First-principles data

A C atom (in C3H9Si; bonded to 3 H and Si; one of 3 alike) of reacted SiMe3Cl (split into C3H9Si (on O) and Cl (on Zn)) on clean a-InGaZnO4 slab (adsorbate coverage of 0.86 per nm²) was studied in r2SCAN ΔSCF on r2SCAN+rVV10 geometries (remark: not checked against measurements; one small patch, and a learned potential made the glass; other products may be lower), where its C 1s BE shift referenced to C attached to 3 H and one Si in chlorotrimethylsilane vapor equals 0.08 eV, its initial-state part of the C 1s shift (relative to C bonded to 3 H and Si in gaseous SiMe3Cl) equals 0.89 eV and its final-state (screening) part of the C 1s shift (relative to C bonded to 3 H and Si in gaseous SiMe3Cl) equals -0.81 eV. Tricarbonyl(trimethylenemethane)ruthenium adsorbed on a full inhibitor layer of (tert-butyl)(dimethylamino)dimethylsilane (bound by SiMe2(tBu)(NMe2) + H* → SiC6H15* + C2H7N; 2.1 per nm²), less one molecule per cell, on OH-terminated amorphous SiO2 (4.1 OH nm⁻²) (1.45 nm² supercell, gas pressure 10 Pa) was studied in transition-state theory on rev-vdW-DF2//r2SCAN+rVV10 (remark: not checked against measurements; one patch of a glass that a learned potential made; the slab has a lower form; with estimated vibrations), where its log10 of the equilibrium site occupancy (fraction of sites) by the intact molecule at 250 °C, neglecting reactions equals -9.1.